Calculated properties

Formula; Case; Theory; Remark; Result
Sc in place of Al paired with O in place of N at the 180° domain wall on (10-10) in wurtzite AlN; the zigzag inversion boundary IDB*, charge +1, defect at (0.333, 0.667, 0) and (-0.333, 0.333, 0) of the non-polar parent's cell, one defect per 93 Å² of wall; LDA on r2SCAN+rVV10 geometries; "not checked against measurements; uncorrected for its images' field, which can attract the wall"; "binding energy to the wall (positive if they attract) 0.216 eV; size of its energy difference between the two domains 0.000 eV"
two paired substitutional Mg on Zn sites at the 180° domain boundary on the (21-30) plane in wurtzite ZnO; an IDB* with a kink every 2½ cells, whose step moves those kinks, charge 0, defect at (0.333, 0.667, 0) and (-0.333, 0.333, -0.5) of the non-polar parent's cell, one defect per 89 Å² of wall; PBEsol on r2SCAN+rVV10 geometries; not checked against measurements; "binding energy to the wall (positive if they attract) 0.022 eV; size of its energy difference between the two domains 0.000 eV"
In substituting for Hf at the 180° domain wall on (010) in ferroelectric orthorhombic (Pca2_1) Hf0.5Zr0.5O2; with the tetragonal pattern reversed and the polar layers in register, which is locally Pbca, cations ordered in planes that alternate along c, charge -1, defect at (0, 0, 0) of the non-polar parent's cell, one defect per 53 Å² of wall; r2SCAN+rVV10; "not checked against measurements; uncorrected for its images' field, which can attract the wall"; "binding energy to the wall (positive if they attract) 0.030 eV; size of its energy difference between the two domains 0.000 eV"
Mg_Al substitutional defect at the 180° DW on (10-10) in wz-AlN; the zigzag inversion boundary IDB*, at +4% biaxial strain across the polar axis, charge -1, one defect per 94 Å² of wall; LDA on r2SCAN+rVV10 geometries; "not checked against measurements; uncorrected for its images' field, which can attract the wall"; "binding energy to the wall (positive if they attract) 0.141 eV; size of its energy difference between the two domains 0.000 eV"
B substituting for Al paired with O substituting for N at the 180° domain wall on (10-10) in wurtzite AlN; the zigzag inversion boundary IDB*, charge +1, defect at (0.333, 0.667, 0) and (0.333, 0.667, -0.5) of the non-polar parent's cell, one defect per 93 Å² of wall; r2SCAN on r2SCAN+rVV10 geometries; "not checked against measurements; uncorrected for its images' field, which can attract the wall"; "binding energy to the wall (positive if they attract) 0.000 eV; size of its energy difference between the two domains 0.633 eV"
Sc substituting for Al paired with an N vacancy at the 180° domain wall on (21-30) in wurtzite AlN; an IDB* with a kink every 2½ cells, whose step moves those kinks, charge +1, defect at (0.333, 0.667, 0) and (0.667, 0.333, 0) of the non-polar parent's cell, one defect per 82 Å² of wall; PBEsol on r2SCAN+rVV10 geometries; "not checked against measurements; uncorrected for its images' field, which can attract the wall"; "binding energy to the wall (positive if they attract) 0.364 eV; size of its energy difference between the two domains 0.000 eV"
Sr in place of Hf paired with a vacancy of O at the 180° domain wall on (100) in polar orthorhombic (Pca21) HfO2; with the tetragonal pattern reversed and the polar layers in register, charge 0, defect at (0, 0, 0) and (0.25, -0.25, 0.25) of the non-polar parent's cell, 3-fold O site, one defect per 51 Å² of wall; r2SCAN+rVV10; "not checked against measurements; the wall slides freely from some places"; binding energy to the wall (positive if they attract) 1.281 eV
Yb substituting for Hf at the 180° domain wall on (010) in ferroelectric orthorhombic (Pca2_1) Hf0.5Zr0.5O2; with the tetragonal pattern reversed and the polar layers in register, which is locally Pbca, cations ordered in planes that alternate along c, charge -1, defect at (0, 0, 0) of the non-polar parent's cell, one defect per 53 Å² of wall; r2SCAN on r2SCAN+rVV10 geometries; "not checked against measurements; uncorrected for its images' field, which can attract the wall"; "binding energy to the wall (positive if they attract) 0.040 eV; size of its energy difference between the two domains 0.000 eV"
wz-ZnO with V_O at the 180° DW on (10-10); the zigzag inversion boundary IDB*, charge +2, one defect per 101 Å² of wall; r2SCAN on r2SCAN+rVV10 geometries; "not checked against measurements; uncorrected for its images' field, which can attract the wall"; "binding energy to the wall (positive if they attract) 0.262 eV; size of its energy difference between the two domains 0.000 eV"
lanthanum substituted for hafnium and complexed with one oxygen vacancy at the head-to-tail 90° (011) domain boundary in orthorhombic HfO2 (space group Pca21); a twin that exchanges b and c, by the operation (a,c,b), charge +1, defect at (0, 0, 0) and (0.25, -0.25, -0.25) of the non-polar parent's cell, 3-fold O site, one defect per 74 Å² of wall; LDA on r2SCAN+rVV10 geometries; "not checked against measurements; the periodic cell distorts the wall's potential step; the wall slides freely from some places; uncorrected for its images' field, which can attract the wall"; binding energy to the wall (positive if they attract) 0.696 eV
Al in place of Zn at the 180° domain wall on (10-10) in wurtzite ZnO; the zigzag inversion boundary IDB*, charge +1, one defect per 201 Å² of wall; r2SCAN+rVV10; "not checked against measurements; uncorrected for its images' field, which can attract the wall"; "binding energy to the wall (positive if they attract) 0.122 eV; size of its energy difference between the two domains 0.002 eV"
N substituting for O at the 180° domain wall on (100) in ferroelectric orthorhombic (Pca2_1) ZrO2; with the tetragonal pattern kept and the polar layers in register, charge -1, defect at (0.25, 0.75, 0.25) of the non-polar parent's cell, 3-fold O site, one defect per 51 Å² of wall; LDA on r2SCAN+rVV10 geometries; "not checked against measurements; the fixed cell favours places midway through a step; uncorrected for its images' field, which can attract the wall"; binding energy to the wall (positive if they attract) 0.120 eV